PET-MAD-S 1.6 (machine-learned potential) predicts that Cd3BeS2Te2 (Pmm2, #25) has an E_form of -0.64 eV atom⁻¹.
PET-MAD-S 1.6 (machine-learned potential) predicts that KVN2 (Fd-3m, #227) has an E_form of -0.94 eV atom⁻¹.
r2SCAN predicts that Ag2BiGaSe4 (P-1, #2) (chemically ordered, P-1) has an E_form of -0.39 eV atom⁻¹.
MACE-MPA-0 (machine-learned potential) predicts that MnCo2Ga3 (P4/mmm, #123) has an E_form of -0.24 eV atom⁻¹.
optB86b-vdW predicts that LaRhZn (P-62m, #189) (remark: doubtful: it includes the strain energy of another functional's geometry) has an E_form of -0.65 eV atom⁻¹.
revTPSS predicts that CoNiSi (P6_3/mmc, #194) (remark: doubtful: it includes the strain energy of another functional's geometry) has an E_form of -0.53 eV atom⁻¹.
PBEsol+D3 gives ordered BiSeI0.5Cl0.5 (P3m1, #156) (remark: doubtful: it includes the strain energy of another functional's geometry) an E_form of -0.62 eV atom⁻¹.
r2SCAN predicts that Ti3Si5Ge (C2, #5) has an E_form of -0.48 eV atom⁻¹.
HSE06 predicts that PbHg3Se3Te (Pmm2, #25) has an E_form of -0.31 eV atom⁻¹.
r2SCAN predicts that HfMnCrO6 (P312, #149) has an E_form of -2.65 eV atom⁻¹.
r2SCAN predicts that TaV5O12 (C2/m, #12) has an E_form of -2.77 eV atom⁻¹.
vdW-DF-C09 gives MgSc2TiO (P4/mmm, #123) (remark: doubtful: it includes the strain energy of another functional's geometry) an E_form of -1.31 eV atom⁻¹.